DFT results

YZnPSe [R-3m], on the lattice of YZnPS / HSE06+D3 / calculated band gap 1.2 eV
Cs2LiNF6 [No. 225], at a pressure of 3 GPa / hybrid DFT (HSE06) / calculated band gap 4.1 eV
α-Mg2C3, at a pressure of 12 GPa / AM05 / calculated band gap 1.4 eV
ordered AgGaS1.5Te0.25Se0.25 [No. 1] / SCAN0 / calculated band gap 2.8 eV
Sn5Ge10Pb [No. 156], -2% biaxial strain parallel to (0001) / optB88-vdW / calculated band gap 0.0 eV
InBN2 [No. 160] / GW (G0W0@HSE06) / calculated band gap 2.3 eV
CsPrS2 [No. 166] / HISS / calculated band gap 0.0 eV
InTe2 [No. 164], +1% biaxial strain parallel to (10-10) / hybrid DFT (HSE06) / calculated band gap 0.0 eV
Ag4Co [No. 72], under uniaxial strain of +0.75% in the [100] direction / PBEsol+DMFT / calculated band gap 0.0 eV
BiSbTe [No. 62] / hybrid DFT (HSE06) / calculated band gap 0.3 eV
CaMnTeSO8 [No. 156] / hybrid DFT (HSE06) / calculated band gap 3.3 eV
NaBaCdSb [No. 216] / hybrid DFT (HSE06) / calculated band gap 0.8 eV
MgCu2TiTe4 [No. 121] / hybrid DFT (HSE06) / calculated band gap 1.4 eV
HfSnPt2S8 [No. 10] / hybrid DFT (HSE06) / calculated band gap 0.5 eV
FeAl5 [P-62m] / optB88-vdW / calculated band gap 0.0 eV
TaNbAl6 [Cmmm] / hybrid DFT (HSE06) / calculated band gap 0.0 eV